DFT results

Crystal & Symmetry & System & Functional & Remark & Result \\
\hline
InGaZnO4 (indium gallium zinc oxide) & P2/m, no. 10 & oxygen interstitial (O_i), cation-ordered cell, M = 1 μB at charge -1, M = 0 μB at charge -2 & DFT-HSE06 & one charge is never the lowest (negative U) & ΔQ (-1/-2) 4.35 amu^½ Å; largest atom displacement on changing charge state, -1/-2 0.47 Å \\
bare Ru(0001) & - & reaction [C4H7O]* + Ru(dmbd)(CO)3 → [C4H7O]Ru(dmbd)(CO)2* + CO (Ru(dmbd)(CO)3 = tricarbonyl(2,3-dimethylbutadiene)ruthenium) at a full inhibitor layer of butanal (bound by butanal → C4H7O* + ½ H2; 3.8 per nm²), 1.57 nm² cell & optB88-vdW//r²SCAN+rVV10 & not checked against measurements; a spectator ligand has slipped on or left its metal & energy of the separated products relative to the separated reactants 2.07 eV \\
encounter complex for gas-phase conversion of Al(CH3)2Cl and Al(C2H5)3 into Al(C2H5)(CH3)2 and Al(C2H5)2Cl by ligand exchange & - & singlet state & ωB97X-D3(BJ) & - & d(Al–Cl) for the bond formed by the reaction 3.71 Å; Mayer bond order (MBO) of the Al–Cl bond created during the reaction 0.00 \\
gas-phase reaction NH3 + SiH(NH2)3 → H2 + Si(NH2)4 & - & second reactant: a molecular model of a hydride on nitride; surface modeled: silicon nitride & transition-state theory with Eckart tunneling on PW6B95-D3(BJ)//ωB97X-D3(BJ) & not checked against measurements & log₁₀[k_∞(100 °C)/(cm³ molec⁻¹ s⁻¹)] -33.1; log₁₀[k_∞(200 °C)/(cm³ molec⁻¹ s⁻¹)] -29.2; log₁₀[k_∞(300 °C)/(cm³ molec⁻¹ s⁻¹)] -26.6; log₁₀[k_∞(400 °C)/(cm³ molec⁻¹ s⁻¹)] -24.7 \\
gas-phase abstraction Rh(cod)Cp + CH3 → Rh(cyclo[CH2CH2CHCHCH2CHCHCH])Cp + CH4 & - & cod: 1,5-cyclooctadiene & transition-state theory with Eckart tunneling on ωB97M-V//ωB97X-D3(BJ) & not checked against measurements & log₁₀[k_∞(100 °C)/(cm³ molec⁻¹ s⁻¹)] -17.6; log₁₀[k_∞(200 °C)/(cm³ molec⁻¹ s⁻¹)] -16.8; log₁₀[k_∞(300 °C)/(cm³ molec⁻¹ s⁻¹)] -16.2; log₁₀[k_∞(400 °C)/(cm³ molec⁻¹ s⁻¹)] -15.7 \\
non-crystalline In–Ga–Zn oxide with [In]:[Ga]:[Zn] = 5:1:6 & - & O atom (bonded to 1 In, 1 Ga and 2 Zn; 3.54 Å from the defect) at an O vacancy holding one H (charge +1; as H on metal; the missing O was bonded to 2 In and 2 Zn; nearest metals Zn at 2.0 Å, In at 2.2 Å, Zn at 2.2 Å, In at 2.3 Å and Ga at 3.7 Å) & LAK on r²SCAN geometries & such values missed their lab check; a learned potential made the glass & ¹⁷O quadrupole coupling C_Q (eQV_zz/h) 2.80 MHz \\
cubic Y2O3 & Ia-3 & Pd on Y's site, on the 8a site with 6 O neighbours at a mean 2.28 Å & DFT-HSE06 & - & photoluminescence linewidth at 300 K for recombination of a conduction-band electron with the defect in charge state 0 0.78 eV \\
aqueous cleavage of the Si-Si bond of SiH2(OH)-SiH2PH2 (a cluster model of phosphorus-doped silicon) by HF2⁻ & - & with 3 extra explicit water molecules and 1 M etchant, via an associative route & LC-ωPBE-D3(BJ)/SMD//B3LYP-D4 & this method missed its lab check; the change with temperature is unreliable & log₁₀(k_TST/s⁻¹) per bond (80 °C, [etchant] = 1 M) -1.7 \\
CH3CH(CH3)NC(CH3)(O)NCH(CH3)CH3 on Co(0001) & - & - & rev-vdW-DF2 & - & minimum bond length from adsorbed-species nitrogen to surface cobalt 2.02 Å; minimum bond length from adsorbed-species oxygen to surface cobalt 2.02 Å; largest C-C bond length inside the adsorbate 1.53 Å; length of the longest C-N bond within the adsorbed species 1.49 Å; adsorbate C–O bond length 1.47 Å \\
isolated system of one neutral neon atom and one neutral titanium atom & - & lowest-energy electronic solution found, vs. two non-interacting atoms & scalar-relativistic MP2 & not checked against measurements & E_int at R = 0.9 Å 69.39 eV; E_int at R = 1 Å 46.68 eV; E_int at R = 1.1 Å 30.95 eV; E_int at R = 1.2 Å 20.21 eV; E_int at R = 1.3 Å 13.13 eV; E_int at R = 1.4 Å 8.581 eV \\
gas-phase reaction CrO2Cl2 → CrO2Cl + Cl & - & - & PBE0-D3(BJ) & - & bond dissociation enthalpy at 298 K 284.1 kJ/mol; reaction entropy at 298 K and 1 bar 149 J/(mol K) \\
exit-channel complex of the gas-phase Pt(CH3)2(CO)2 + BH3 → PtH(CH3)(CO)2 + BH2CH3 ligand exchange & - & singlet state & ωB97M-V//ωB97X-D3(BJ) & not checked against measurements & enthalpy relative to the separated reactants at 298 K -94.7 kJ/mol \\
beta-ZrF4 (100) & - & reaction Zr* + 4 F* + 2 HBr(g) → Zr vacancy + ZrF2Br2(g) + 2 HF(g) at a top Zr atom (originally bonded to 6 F), 1.54 nm² supercell & rev-vdW-DF2//r²SCAN+rVV10 & r2SCAN+rVV10 missed its lab check on which materials etch & ΔE_overall per atom removed 3.02 eV \\
the gas-phase dissociative electron attachment e⁻ + GaCl2(NEt2) → GaCl(NEt2)⁻ + Cl & - & - & B2GP-PLYP-D3(BJ)//ωB97X-D3(BJ) & not checked against measurements & thermochemical threshold at 0 K 2.04 eV \\
HCl adsorbed on W(110) & - & - & rev-vdW-DF2 & this method missed its lab check on binding energies & Gibbs free energy change on adsorption (harmonic) at 200 °C and 10 Pa 0.63 eV; Gibbs free energy change on adsorption (harmonic) at 300 °C and 10 Pa 0.83 eV; Gibbs free energy change on adsorption (harmonic) at 400 °C and 10 Pa 1.02 eV \\
Mo3Si (trimolybdenum silicide) & Pm-3n, no. 223 & randomly distributed Mo vacancies, concentration 4% on the molybdenum sublattice, 3.1 per 100 sites overall & r²SCAN on PBEsol geometries & - & g(E_F), electronic density of states per atom at the Fermi level 0.47 states/(eV atom) \\
Pt2CdZn & P4/mmm & (101) top surface, current along [010], single crystal with fully diffuse surfaces & r²SCAN + a Boltzmann size-effect model & not checked against measurements; its bulk resistivity comes from a calculation that missed its lab check & ρ_film (5 nm, 295 K) 17.4 μΩ·cm; ρ_film (10 nm, 295 K) 11.2 μΩ·cm; ρ_film (20 nm, 295 K) 7.73 μΩ·cm \\
solid In(C17H32N3)(Me)2 (C17H32N3 has SMILES CCN(CC)C(=NC1CCCCC1)[N-]C1CCCCC1) & - & hypothetical molecular crystal built by substitution into the Al analogue's structure, C2/c, 2 f.u. per primitive cell & rev-vdW-DF2 & this method missed its lab check on differences between like compounds; the real compound may be bridged, and far less volatile; this functional's sublimation energies depend on the pseudopotentials & electronic sublimation energy (no vibrational corrections) 132.2 kJ/mol; subl. enthalpy (298 K, ΔE_static − 2RT approximation) 127.2 kJ/mol; intermolecular cohesive energy (molecules fixed in their crystal conformation) 137.1 kJ/mol; ΔE_relax (isolated molecule, crystal geometry → optimized geometry) -4.9 kJ/mol \\
extra In atom in amorphous SiO2 with one OH group per six Si & - & E_F at midgap & HSE06 on r²SCAN geometries & not checked against measurements; the glass is a bond-switching model & stable charge state q 1 e \\
pristine Cu(111) & - & reaction Hf(NEtMe)4 → C12H31HfN4* + H* (by C-H scission; Hf(NEtMe)4 = tetrakis(ethylmethylamido)hafnium) at a full inhibitor layer of acetic acid (bound by AcOH → C2H3O2* + ½ H2; 6.7 per nm²), surface cell area 1.48 nm², p = 10 Pa & transition-state theory on optB88-vdW//r²SCAN+rVV10 & not checked against measurements; a product has no bond to the surface, and might desorb; the inhibitors move aside, over an unknown barrier; with estimated vibrations & decadic logarithm of the reverse reaction rate constant, k in s⁻¹, at 250 °C 4.5 \\
HfCp(NMe2)3 adsorbed on α-quartz SiO2(0001) with 9.7 geminal silanols per nm² & - & coverage 0.70 × 10¹⁴ cm⁻², molecular state & r²SCAN+rVV10 & at best metastable, as a reacted form is lower in r2SCAN+rVV10 & closest H···N hydrogen-bonding contact, surface O-H as donor 1.94 Å; maximum adsorption-induced Hf–N bond length change 0.033 Å; maximum adsorption-induced Hf–C bond length change 0.031 Å; maximum adsorption-induced C–N bond length change 0.012 Å \\
diamond-cubic Ge & Fd-3m & interstitial W & DFT-HSE06 & a lower state may be missing; a charge may not be stable; a further charge may be stable; this method missed its lab check & highest stable charge state 1 e \\
N2 over Mo(110) half covered by a (2×1) O adlayer in threefold hollows & - & coverage 0.89 × 10¹⁴ cm⁻², molecular state & RPBE & - & min. d(N–Mo), adsorbate N to surface Mo 2.19 Å \\
amorphous HfO2 with 6.7 F per nm² & - & ligand transfer F* + SiCl2(CH3)2 → Cl* + SiFCl(CH3)2, which hands Cl to a top Hf atom (originally bonded to 5 F and 1 O), 1.19 nm² cell & RPBE//r²SCAN+rVV10 & not checked against measurements; one patch of a glass that a learned potential made; the surface is metastable, as it has a lower form & adsorption energy before reaction (negative if bound) 0.17 eV; net reaction energy including product desorption, relative to the separated reactants -0.11 eV; energy of reaction from the isolated reactants to the adsorbed products, without desorption 0.33 eV; ΔE_des of the gaseous product -0.44 eV \\
Zn in place of one Si atom 4.9 Å below the Ni/Si-terminated NiSi(111) surface & - & axes b < a < c & BEEF-vdW on rescaled rev-vdW-DF2 geometries & the same calculation in rev-vdW-DF2 missed its lab check on pure metals & substitutional energy of Zn at the Si site (μ_Zn and μ_Si from the pure solids) 0.59 eV \\
bare monoclinic ZrO2(-111) & - & ordered monolayer of the sulfonic acid C8H18O3S (R-SO3H → RSO3* + H*, R = octyl, H* on a surface anion), 4.51 molecules per nm², 2 per cell & rev-vdW-DF2 & this kind of calculation missed its lab check; such changes were mostly too negative & WF shift vs. uncoated substrate (flat-band vacuum-level step) -0.48 eV \\
diamond cubic Si & Fd-3m & vacancy of Si next to interstitial F, charge 0, spin 1/2, about Cs symmetry & DD-PBE0 on HSE06 geometries & - & spin population summed over all F atoms 0.04 electrons; spin population summed over all Si atoms 0.96 electrons \\
solute Cl at the asymmetric Σ75 (3 -4 0)/(2 -11 10) interface between two CsCl-type RuAl grains misoriented by 52.2° & - & lowest-energy structure located, 3.0 solutes per nm² & PBEsol + Landauer transport & the same calculation in r2SCAN missed its lab check on pure metals' clean boundaries; the solute changed the boundary's structure; a lower structure may exist & change in specific resistance relative to the clean grain boundary 0.57 fΩ m²; ASR (area-specific resistance) 1.85 fΩ m²; ⟨R⟩ for electrons impinging from the (3 -4 0) grain 71.5 %; ⟨R⟩ for electrons impinging from the (2 -11 10) grain 71.6 %; conductance per area from the Landauer formula 0.3878 ×10¹⁵ S/m² \\
reaction Ni(EtCp)2(g) + 2 SiH4(g) → NiSi2(s) + 2 EtCpH(g) + 3 H2(g) & - & EtCpH: 1-ethylcyclopentadiene & rev-vdW-DF2 & this method missed its lab check, putting depositions too far uphill & ZPE-uncorrected reaction energy (electronic energies only) -2.35 eV; ΔG_rxn (200 °C, each gas at 1 bar) -3.37 eV; ΔG_rxn (300 °C, each gas at 1 bar) -3.58 eV; ΔG_rxn (400 °C, each gas at 1 bar) -3.81 eV \\
MoO(NH3)/β-Mo2N(001) (mixed Mo/N termination) & - & - & RPBE//rev-vdW-DF2 & the same calculation in rev-vdW-DF2 missed its lab check & formation energy taking Mo(s), NH3(g), H2O(g) and H2(g) as the reference states -0.27 eV \\
MoCo2B4 & Immm, no. 71 & r2SCAN-relaxed structure, a < b < c & r²SCAN + Boltzmann transport with a constant relaxation time & this method missed its lab check on Hall coefficients for a constant mean free path; a component's sign depends on the scattering that is assumed & ordinary R_H (B ∥ a, B → 0, 295 K) -0.049 ×10⁻¹⁰ m³/C; ordinary R_H at 295 K (H ∥ b, low-field limit, negative if electron-like) -0.990 ×10⁻¹⁰ m³/C; ordinary part of the weak-field Hall coefficient at 295 K for H//c (R_H < 0 if electron-like) 0.545 ×10⁻¹⁰ m³/C; orientationally averaged weak-field ordinary Hall coefficient at 295 K -0.165 ×10⁻¹⁰ m³/C \\
single Mo_Si defect 2.5 Å beneath the Si-terminated t-WSi2(112) surface & - & - & BEEF-vdW on rescaled rev-vdW-DF2 geometries & the same calculation in rev-vdW-DF2 missed its lab check on pure metals & substitutional energy of Mo at the Si site (μ_Mo and μ_Si from the pure solids) 1.79 eV; energy of segregation from the corresponding site 4.4 Å deep to this site (negative if favorable) -0.27 eV \\